First-principles data

Q: What does r2SCAN give for a Zn atom (neighbours O at 1.96, 1.97, 1.99 and 2.06 Å; nearest metal Zn at 3.03 Å; 4.07 Å from the defect) at an O vacancy (charge +1; the missing O was bonded to 1 In, 1 Ga and 1 Zn; nearest metals In at 1.9 Å, Zn at 2.2 Å, Ga at 2.8 Å, Zn at 3.1 Å and Zn at 3.3 Å) in amorphous indium gallium zinc oxide with an atomic ratio of In:Ga:Zn = 1:1:4 (remark: not checked against measurements; a learned potential made the glass; it may ionize in a larger cell; the isotropic part lacks core polarization; this form is never the stable one in HSE06)?
A: The isotropic ⁶⁷Zn hyperfine coupling is 21.3 MHz, the principal ⁶⁷Zn hyperfine value (smallest in size) is 20.9 MHz, the principal ⁶⁷Zn hyperfine value (middle in size) is 21.0 MHz and the principal ⁶⁷Zn hyperfine value (largest in size) is 22.1 MHz.

Q: What does r2SCAN+rVV10 give for a gain peak (mostly the symmetric C-H stretch of CH3 bonded to Si) in the infrared difference spectrum (after less before, reacting groups only, field normal to the surface, 20 cm-1 line width) of the step O-H* + SiMe3(NMe2) → O-SiMe3* + HNMe2 on hydroxylated α-Al2O3(0001), with 15.3 bridging OH per nm² (1.4 nm² cell) (remark: not checked against measurements; the product may have lower forms)?
A: The infrared intensity gained (per cell, as that of one line of the same height) is 11 km/mol.